Simulation summary

* pristine (001) facet of C54-type TiSi2, surface Ti atom (bonded to 8 Si, and to Cl of the adsorbate; level with the adsorbate-free surface's top heavy atom; one of 3 alike) beside intact adsorbed Si2Cl6, surface concentration Γ = 0.64 nm⁻²: RPBE ΔSCF on r2SCAN+rVV10 geometries (remark: its lab check passed, but had no case like this; the thin slab distorts; the surface is metastable, as it has a lower form; partly dissociated, with a bond stretched by over 18%; at best metastable, as a reacted form is lower; a bond of the surface opens) Ti 2p3/2 relative binding energy (substrate line set to zero) 0.54 eV
* asymmetric CSL boundary of fcc Cu with an H interstitial, Σ75, 52.2°, (3 -4 0)/(2 -11 10), position 107 in the MLIP stability order of 151 sites (most stable = 1), coverage of 1.04 solute atoms per nm²: r2SCAN (remark: may depend on the cell's size) minimum H-Cu internuclear distance 1.66 Å, Bader charge of the H solute -0.28 e, volume of the H solute's Voronoi cell 7.0 Å³
* one additional C atom incorporated in an amorphous Ti42Si8N50 matrix, in one cell, at the most stable site, with nearby atoms Si 1.88, Ti 2.09, Ti 2.18, Ti 2.23, Ti 2.30, Ti 2.30 Å away, without zero-point energy: RPBE on rescaled r2SCAN geometries (remark: not checked against measurements; a learned potential made the glass) solution energy at the most stable site (per atom, from diamond) -0.01 eV
* α-quartz SiO2(0001) with 9.7 geminal silanols per nm², etch step (*O)Si(OH)3 + H2O(g) + H2O(g) → *OH + H2O(g) + Si(OH)4(g) (H2O breaking the last Si-O back bond, with a second H2O as the proton's relay; once the site has reacted with 1 H2O), 1.44 nm² cell: transition-state theory on r2SCAN+rVV10 (remark: this method missed its lab check on barriers; a higher saddle may lie on the way; the products lie above the transition state) log10 of the forward rate constant (s⁻¹) at 25 °C, starting from the adsorbed reactant -23.1, log10 of the forward rate constant (s⁻¹) at 250 °C, starting from the adsorbed reactant -8.4, log10 of the forward rate constant (s⁻¹) at 600 °C, starting from the adsorbed reactant -0.6